Computed values

PBEsol predicts that the As<sub>Zn</sub> (q = 0) defect in NaZnAs in #129 ((001)-oriented, in-plane biaxial strain of +2.25%, supercell size 24 atoms) has a mean outward shift of the defect site's first shell of neighbours of 0.076 Å and a largest shift of a host atom of 0.116 Å.
PBEsol predicts that the V<sub>Se</sub> (q = 0) defect (site 4 of 4) in Cd<sub>3</sub>SSe<sub>2</sub> in #8 (24-atom host supercell) has a mean outward shift of the defect site's first shell of neighbours of -0.246 Å and a largest shift of a host atom of 0.874 Å.
PBE predicts that the Mo<sub>W</sub> (q = 0) defect in WMoO<sub>6</sub> in #99 (32-atom host supercell) has a mean outward shift of the defect site's first shell of neighbours of -0.006 Å and a largest shift of a host atom of 0.014 Å.
PBE predicts that the As<sub>P</sub> (q = 0) defect (site 1 of 2) in In<sub>3</sub>NPAs in #156 (36-atom host supercell) has a mean outward shift of the defect site's first shell of neighbours of 0.069 Å and a largest shift of a host atom of 0.084 Å.
PBE+D3(BJ) predicts that the V<sub>S</sub> (q = 0) defect (site 4 of 4) in MoW<sub>3</sub>S<sub>8</sub> in #44 (24-atom host supercell) has a mean outward shift of the defect site's first shell of neighbours of -0.037 Å and a largest shift of a host atom of 0.047 Å.
LDA gives the Ru<sub>La</sub> (q = 0) defect in cubic Laves phase LaRu<sub>2</sub> (24-atom host supercell) a mean outward shift of the defect site's first shell of neighbours of -0.134 Å and a largest shift of a host atom of 0.186 Å.
PBEsol gives a neutral In vacancy (next to 1 P and 3 Sb) in In2AlPSb2 in P3m1 (24-atom cell) a mean outward shift of the defect site's first shell of neighbours of -0.475 Å and a largest shift of a host atom of 0.566 Å.
PBE gives the V<sub>P</sub> (q = 0) defect (site 1 of 2) in KYPt<sub>2</sub>P<sub>2</sub> in #25 (24-atom host supercell) a mean outward shift of the defect site's first shell of neighbours of 0.357 Å and a largest shift of a host atom of 0.571 Å.
r2SCAN gives the Ag<sub>Li</sub> (q = 0) defect (next to 4 Al and 4 Li) in Li<sub>2</sub>AgAl in #216 (32-atom host supercell) a mean outward shift of the defect site's first shell of neighbours of -0.017 Å and a largest shift of a host atom of 0.040 Å.
PBE+D3(BJ) gives the v<sub>V</sub> (q = 0) defect in MoVS<sub>2</sub>Te<sub>2</sub> in #156 (24-atom host supercell) a mean outward shift of the defect site's first shell of neighbours of -0.046 Å and a largest shift of a host atom of 0.153 Å.
rev-vdW-DF2 predicts that the Cl<sub>N</sub> (q = 0) defect in ReNCl<sub>4</sub> in #79 (24-atom host supercell) has a mean outward shift of the defect site's first shell of neighbours of 0.492 Å and a largest shift of a host atom of 0.589 Å.
PBE predicts that the Zr<sub>Ba</sub> (q = 0) defect in cubic BaZrO<sub>3</sub> in #221 (40-atom host supercell) has a mean outward shift of the defect site's first shell of neighbours of -0.025 Å and a largest shift of a host atom of 0.441 Å.
PBEsol gives the V<sub>In</sub> (q = 0) defect (site 1 of 4) in In<sub>2</sub>GaN<sub>3</sub> in #156 (36-atom host supercell) a mean outward shift of the defect site's first shell of neighbours of 0.125 Å and a largest shift of a host atom of 0.202 Å.
r2SCAN+D3(BJ) predicts that a neutral Se vacancy (next to 3 Mo) in NbMoSe4 in P-6m2 (24-atom cell) has a mean outward shift of the defect site's first shell of neighbours of -0.024 Å and a largest shift of a host atom of 0.062 Å.
PBE gives the V<sub>In</sub> (q = 0) defect in YSc<sub>2</sub>InN<sub>4</sub> in #119 (32-atom host supercell) a mean outward shift of the defect site's first shell of neighbours of 0.110 Å and a largest shift of a host atom of 0.115 Å.
r2SCAN gives the Na<sub>Li</sub> (q = 0) defect in NaLiNb<sub>2</sub>O<sub>6</sub> in #146 (40-atom host supercell) a mean outward shift of the defect site's first shell of neighbours of 0.074 Å and a largest shift of a host atom of 0.127 Å.
r2SCAN predicts that the V<sub>S</sub> (q = 0) defect (next to 3 Sn) in TiSn<sub>3</sub>S<sub>8</sub> in #166 (24-atom host supercell) has a mean outward shift of the defect site's first shell of neighbours of 0.056 Å and a largest shift of a host atom of 0.503 Å.
PBEsol gives the V<sub>O</sub> (q = 0) defect (site 1 of 4) in Bi<sub>2</sub>ZrWO<sub>8</sub> in #5 (24-atom host supercell) a mean outward shift of the defect site's first shell of neighbours of 0.244 Å and a largest shift of a host atom of 0.351 Å.
PBE predicts that the V<sub>S</sub> (q = 0) defect (next to 1 Cd and 3 Zn) in MgCdZn<sub>2</sub>S<sub>4</sub> in #156 (32-atom host supercell) has a mean outward shift of the defect site's first shell of neighbours of -0.109 Å and a largest shift of a host atom of 0.853 Å.
PBEsol predicts that a neutral Te vacancy in Ge3SSeTe in P3m1 (24-atom cell) has a mean outward shift of the defect site's first shell of neighbours of -0.153 Å and a largest shift of a host atom of 0.544 Å.
PBEsol predicts that the V<sub>Hf</sub> (q = 0) defect (site 1 of 4) in Hf<sub>4</sub>ZrN<sub>5</sub> in #8 (30-atom host supercell) has a mean outward shift of the defect site's first shell of neighbours of 0.269 Å and a largest shift of a host atom of 0.278 Å.
PBE gives the V<sub>Zr</sub> (q = 0) defect in HfZrO<sub>4</sub> in #65 (24-atom host supercell) a mean outward shift of the defect site's first shell of neighbours of 0.220 Å and a largest shift of a host atom of 0.521 Å.
r2SCAN predicts that the Ge<sub>Si</sub> (q = 0) defect (site 1 of 2) in Si<sub>3</sub>GeO<sub>8</sub> in #65 (24-atom host supercell) has a mean outward shift of the defect site's first shell of neighbours of 0.065 Å and a largest shift of a host atom of 0.080 Å.
PBEsol gives the V<sub>O</sub> (q = 0) defect (site 1 of 4) in SrPbTi<sub>2</sub>O<sub>6</sub> in #25 (40-atom host supercell) a mean outward shift of the defect site's first shell of neighbours of 0.203 Å and a largest shift of a host atom of 0.230 Å.
PBEsol gives a neutral O vacancy (site 1 of 6) in MgZn2O3 in P3m1 (36-atom cell) a mean outward shift of the defect site's first shell of neighbours of -0.087 Å and a largest shift of a host atom of 0.305 Å.
PBE gives the V<sub>Si</sub> (q = 0) defect (site 2 of 7) in Ge<sub>3</sub>Si<sub>7</sub> in #1 (30-atom host supercell) a mean outward shift of the defect site's first shell of neighbours of -0.317 Å and a largest shift of a host atom of 0.666 Å.
PBEsol gives the V<sub>Se</sub> (q = 0) defect (3-fold site) in cubic Mo<sub>4</sub>GaSe<sub>8</sub> (26-atom host supercell) a mean outward shift of the defect site's first shell of neighbours of -0.129 Å and a largest shift of a host atom of 0.180 Å.
PBE predicts that the V<sub>Ga</sub> (q = 0) defect (site 2 of 3) in Ga<sub>3</sub>AlAs<sub>2</sub>Bi<sub>2</sub> in #156 (32-atom host supercell) has a mean outward shift of the defect site's first shell of neighbours of -0.246 Å and a largest shift of a host atom of 0.468 Å.
r2SCAN gives the V<sub>Y</sub> (q = 0) defect in YSc<sub>4</sub>N<sub>5</sub> in #139 (50-atom host supercell) a mean outward shift of the defect site's first shell of neighbours of 0.123 Å and a largest shift of a host atom of 0.132 Å.
PBEsol gives the V<sub>Se</sub> (q = 0) defect (site 1 of 3) in Al<sub>2</sub>Se<sub>3</sub> in #9 (30-atom host supercell) a mean outward shift of the defect site's first shell of neighbours of -0.395 Å and a largest shift of a host atom of 0.510 Å.
PBE gives the V<sub>Pd</sub> (q = 0) defect in L10 PdPt (32-atom host supercell) a mean outward shift of the defect site's first shell of neighbours of -0.056 Å and a largest shift of a host atom of 0.079 Å.
PBE+D3(BJ) gives a neutral missing gallium atom (site 2 of 4) in Ga4 S2 Se1 Te1 in P3m1 (32 atoms per supercell) a mean outward shift of the defect site's first shell of neighbours of 0.011 Å and a largest shift of a host atom of 0.398 Å.